Computed values

compound, case, theory, remark, result
conversion of adsorbed MoBr4 and adsorbed SiH3 into adsorbed MoBr3 and adsorbed SiH3Br on Si-terminated Mo5Si3(110), -, r2SCAN+rVV10//rev-vdW-DF2, "the same calculation in rev-vdW-DF2 missed its lab check; close to its periodic image, so may depend on the cell's size", activation energy relative to the separately adsorbed reactants 1.20 eV
Ti substituting for Al at the coincidence interface of NiAl(110) with Si-terminated 3C-SiC(111), "interfacial solute density of one atom per 1.16 nm², 10:14 surface cells in coincidence at 10.9°, SiC side strained by 1.4% and -0.6%", r²SCAN, "not checked against measurements; an idealized interface, with no sites tried inside the SiC; includes a transfer of charge that parted faces wouldn't have", solute energy on the SiC fracture surface minus that on a substitutional site in bulk NiAl 1.88 eV
"Ta–Pb pair (neutral atoms, isolated)", "spin treatment: unrestricted, state: lowest found", scalar-relativistic r2SCAN, -, total spin squared ⟨S²⟩ at an interatomic distance of 0.45 Å 0.75; total spin squared ⟨S²⟩ at an interatomic distance of 0.5 Å 0.75; total spin squared ⟨S²⟩ at an interatomic distance of 0.6 Å 0.76; total spin squared ⟨S²⟩ at an interatomic distance of 0.7 Å 0.75; total spin squared ⟨S²⟩ at an interatomic distance of 0.8 Å 0.75; total spin squared ⟨S²⟩ at an interatomic distance of 0.9 Å 0.75
hydroxylated monoclinic HfO2(001) (bridging OH density 7.6 nm⁻²), "band of the O-H stretch of OH bonded to two Hf and Mo (one mode per cell) at the reacting site before the step O-H* + O-MoO2Cl* → (O)2MoO2* + HCl (earlier: MoO2Cl2 binds at O-H and loses Cl as HCl), cell area 1.1 nm²", r2SCAN+rVV10, -, average interatomic distance in the bonds that stretch 0.966 Å; bond-parallel Cartesian force constant k∥ between the two bonded atoms 47.6 eV/Å²
α-alumina, "Zr dopant on an Al site next to a La dopant on an Al site, q = +2, S = 1/2, approximately C1 symmetry", HSE06, -, total net spin on aluminum atoms -0.02 electrons; total net spin on lanthanum atoms 0.03 electrons; total net spin on oxygen atoms 0.99 electrons; total net spin on zirconium atoms 0.00 electrons
GaN (gallium nitride), "Be in an interstitial position next to a Mn dopant on a Ga site, charge +2, spin 2, about Cs symmetry, nucleus: Ga with 4 N at 1.93 to 1.97 Å, 3.2 Å from the atom with the most spin, mean of 2 alike", r2SCAN on HSE06 geometries, the isotropic part lacks core polarization; in a test radical the isotropic part was over 25% off the all-electron value, isotropic hyperfine parameter a(⁶⁹Ga) 20.6 MHz; anisotropic part (A∥ − a_iso)/2 of the ⁶⁹Ga hyperfine interaction 1.32 MHz
GaF3(01-12) surface at a six-coordinate site, "reaction Ga* + F* + HNMe2(g) → Ga(NMe2)* + HF(g) at a top Ga atom (originally bonded to 6 F), 2.01 nm² surface cell", HSE06-D3(BJ)//r2SCAN+rVV10, not checked against measurements; a state may be metastable, reaction energy for uptake of the ligand 0.25 eV
clean (0001) surface of ruthenium, "band of the symmetric Si-Cl stretch of Cl bonded to Ru and Si (mixed with the Ru-Si stretch of Si bonded to three Cl and Ru; one mode per cell) at the reacting site after the step SiCl4 → SiCl3* + Cl*, cell area 1.0 nm²", r2SCAN+rVV10, not checked against measurements; the product may have lower forms, out-of-plane IR intensity per cell 1.7 km/mol